Computed values

1. rhombohedral cesium strontium bromide [#161], (11-20) slab, 16.7 Å thick film: DFT-r2SCAN (remark: doubtful: it includes the strain energy of another functional's geometry) surface energy γ 0.23 J/m²
2. SrMgZn2 [R-3m], (11-20) surface, 4.6 Å film: DFT-HSE06 (remark: doubtful: it includes the strain energy of another functional's geometry) surface energy γ 0.68 J/m²
3. CaCl2-type platinum dioxide, (0 0 1) slab, 4.7 Å thick film: LAK (remark: doubtful: it includes the strain energy of another functional's geometry) surface energy γ 2.53 J/m²
4. rhombohedral Cd4MgS3Se2 [#160], (11-20) slab, 6.3 Å thick film: DFT-r2SCAN surface energy γ 0.47 J/m²
5. CdSn4Te5 [I4/m], (100) surface, 9.8 Å film: DFT-PBEsol surface energy γ 0.30 J/m²
6. ZrTaW2C4 [P21/m], (100) surface, 11.9 Å film: BEEF-vdW (remark: doubtful: it includes the strain energy of another functional's geometry) surface energy γ 3.09 J/m²
7. AmOCl [P4/nmm], (100) surface, 3.9 Å film: HSEsol (remark: doubtful: it includes the strain energy of another functional's geometry) surface energy γ 0.46 J/m²
8. W5Cr [C2/m], (100) surface, 9.3 Å film: DFT-r2SCAN surface energy γ 3.98 J/m²
9. monoclinic Pd8SbZn2 [#12], (1 1 0) slab, 3.9 Å thick film: DFT-r2SCAN surface energy γ 1.59 J/m²
10. MgCdZnSe3 [Imm2], (010) surface, 6.2 Å film: DFT-r2SCAN surface energy γ 0.47 J/m²
11. tetragonal CdF6K2Na [#87], (1 0 0) slab, 6.0 Å thick film: DFT-r2SCAN surface energy γ 0.42 J/m²
12. hexagonal nickel carbide [#182], (11-20) slab, 11.3 Å thick film: DFT-PBEsol surface energy γ 2.61 J/m²
13. cubic Cl6FeFr2Na [#225], (1 1 0) slab, 7.3 Å thick film: DFT-HSE06 surface energy γ 0.18 J/m²
14. hexagonal AsRhSr [#194], (11-20) slab, 8.3 Å thick film: DFT-HSE06 (remark: doubtful: it includes the strain energy of another functional's geometry) surface energy γ 0.84 J/m²
15. monoclinic ClF2NaSn [#11], (0 0 1) slab, 7.7 Å thick film: DFT-HSE06 (remark: doubtful: it includes the strain energy of another functional's geometry) surface energy γ 0.08 J/m²
16. tetragonal PbSr3Te4 [#123], (1 1 0) slab, 13.1 Å thick film: DFT-PBEsol surface energy γ 0.30 J/m²
17. tetragonal Al6Ta [#139], (0 0 1) slab, 14.3 Å thick film: DFT-PBEsol surface energy γ 1.24 J/m²
18. Y3Sn7 [Cmmm], (100) surface, 8.7 Å film: PET-OMAD-S (machine-learned potential) surface energy γ 0.85 J/m²
19. rhombohedral dimolybdenum carbide [#166], (11-20) slab, 5.9 Å thick film: DFT-PBEsol surface energy γ 3.53 J/m²
20. tetragonal Al2AuBaGe [#107], (1 0 0) slab, 6.6 Å thick film: DFT-r2SCAN surface energy γ 0.90 J/m²
21. tetragonal CoFe7 [#139], (1 0 0) slab, 5.9 Å thick film: DFT-PBEsol surface energy γ 2.87 J/m²
22. rhombohedral AlP3 [#166], (0001) slab, 9.1 Å thick film: DFT-PBEsol surface energy γ 0.45 J/m²
23. tetragonal Nb2Si [#140], (1 0 1) slab, 3.9 Å thick film: DFT-r2SCAN surface energy γ 2.34 J/m²
24. trigonal Ag3Mg4Pd2 [#164], (10-10) slab, 7.8 Å thick film: r2SCAN+D3(BJ)-ATM surface energy γ 1.39 J/m²